DFT (LDA) predicts that CdHfBr6 (R3) has a theoretical minimum direct band gap of 2.671 eV. RPBE+D3 predicts that AlB3As4 (P-43m) has an electron effective mass m* of 0.22 m0. DFT-PBEsol predicts that Ge2HfN4 (Pm) (+1.5% biaxial strain in the (010) plane) has an electron effective mass m* of 0.28 m0. DFT-PBEsol gives CoRu (P4/nmm) (on the lattice of CoFe) an average DOS within approximately ±0.2 eV of the Fermi level of 1.298 states/eV per atom, an average v_F of 3.922 10⁵ m/s, a Drude plasma energy ħω_p averaged over directions of 8.014 eV, a basal-plane Drude plasma energy ħω_p of 8.429 eV, an intraband plasma energy for polarisation parallel to the c axis of 7.112 eV and a direction-averaged resistivity scaling figure of merit (ρ_0λ) of 3.868 10⁻¹⁶ Ω m². SevenNet-l3i5 (machine-learned potential) gives BaPbZr2O6 (Pmm2) a volume of 15.3 Å³ per atom. DFT-PBE gives TiAl (P-6m2) a volume of 16.7 Å³ per atom. GW (G0W0@PBE) gives MgCdZnS3 (P3m1) a theoretical minimum direct band gap of 2.758 eV. PBE+U gives MnCoF4 (P-4m2) a ΔE_f of -2.60 eV per atom. r2SCAN+D3(BJ) predicts that MgZn3S4 (P3m1) (remark: without LO-TO splitting) has an ω_max(Γ) of 403 cm⁻¹. CHGNet 0.3.0 (machine-learned potential) predicts that rock-salt HgS (on the lattice of CdS) has a B_0 of 92 GPa. Measurements on unstrained HgS (phase not stated) find a bulk modulus of 68.6 GPa. DFT-PBE gives LaCeBr6 (P-6) a volume of 32.1 Å³ per atom. PET-OMAD-S (machine-learned potential) predicts that MgCdZnO3 (P3m1) (+1.5% uniaxial strain along [0001]) has an energy relative to the unstrained structure of 1.549 meV/atom and an axial stress under uniaxial loading (tensile positive) of 2.543 GPa.